{"compound": "cubic AlSb", "space_group": "#216", "system": "Ge(Al), 1 in 27", "method": "GGA-PBEsol", "remark": "doubtful", "energy of substitution [eV]": 1.00}
{"compound": "A15 V₃Sb", "system": "Si(Sb), 1 in 8", "method": "r²SCAN", "energy of substitution [eV]": -0.86}
{"compound": "trigonal InGeGaTe₃", "space_group": "#156", "system": "Zn(Ga), 1 in 4", "method": "r2SCAN-L", "remark": "doubtful: it includes the strain energy of another functional's geometry", "energy of substitution [eV]": -0.03}
{"compound": "monoclinic InAl₅N₄P₂", "space_group": "#8", "system": "Ge(Al) (site 3 of 5), 1 in 15", "method": "GGA-PBEsol", "remark": "doubtful", "energy of substitution [eV]": 2.02}
{"compound": "trigonal Zr₃S₃Se₂Te", "space_group": "#156", "system": "Sb(Zr) (next to 6 S), 1 in 12", "method": "DFT-LDA", "remark": "doubtful: it includes the strain energy of another functional's geometry", "energy of substitution [eV]": 4.43}
{"compound": "trigonal Hf₂VCN₂", "space_group": "#156", "system": "Ta(Hf) (next to 6 N), 1 in 8", "method": "r2SCAN+SOC", "remark": "doubtful: the cells may differ in a second way, such as a distortion that only some of them made, so their differences needn't come from the stated change", "energy of substitution [eV]": 1.75}
{"compound": "D03 Fe₃Ge", "system": "Sn(Fe) (next to 4 Fe and 4 Ge), 1 in 24", "method": "BLYP", "remark": "doubtful: it includes the strain energy of another functional's geometry", "energy of substitution [eV]": 2.78}
{"compound": "monoclinic AsP", "space_group": "#11", "system": "Ge(As), 1 in 16", "method": "rVV10", "energy of substitution [eV]": 0.08}
{"compound": "HgFeC4N4S4", "space_group": "I-4", "system": "Se substituting for S, 1 in 8", "method": "r²SCAN", "remark": "doubtful: it includes the strain energy of another functional's geometry", "energy of substitution [eV]": 0.33}
{"compound": "tetragonal TiPtAl₅", "space_group": "#123", "system": "Ge(Al) (12-fold site), 1 in 20", "method": "r²SCAN", "energy of substitution [eV]": 0.77}
{"compound": "trigonal Pd₂Ge", "space_group": "#157", "system": "Ni(Ge) (site 1 of 2), 1 in 9", "method": "MACE-MPA-0 (machine-learned potential)", "energy of substitution [eV]": 2.08}
{"compound": "BaUSi2O8", "space_group": "Cmcm", "system": "In substituting for Si, 1 in 4", "method": "MACE-MPA-0 (machine-learned potential)", "energy of substitution [eV]": 6.10}